| Compound | Space group | Method | Remark | Magnetic moment [μB/atom] |
|---|---|---|---|---|
| Y2Sc6O | I4/mmm, No. 139 | r²SCAN | the magnetic order is undecided | 0.0 |
| CaNi2As2 | I4/mmm, No. 139 | r2SCAN+rVV10 | - | 0.0 |
| calcioaravaipaite (Ca2PbAlF9) | - | r²SCAN | - | 0.0 |
| Cd3In2Te6 | C2 | r2SCAN+rVV10 | - | 0.0 |
| Al2TeSe4 | I4/m, No. 87 | r2SCAN+rVV10 | - | 0.0 |
| Rb2SnAs2Se6 | P-3, No. 147 | vdW-DF3-opt2 | - | 0.0 |
| BaMn2O3 | Immm | HSE06 | - | 0.0 |
| Ti2TaC3 | Immm, No. 71 | r²SCAN | - | 0.0 |
| MnTiSe4 | P2/m | r2SCAN+U+rVV10 | - | 0.5 |
| SrPd6HgBi4 | P-1, No. 2 | r²SCAN | - | 0.0 |
| Pt3Si2 | Cmcm, No. 63 | r²SCAN | - | 0.0 |
| Sr7MgTi12O32 | Cm | HSEsol | - | 0.0 |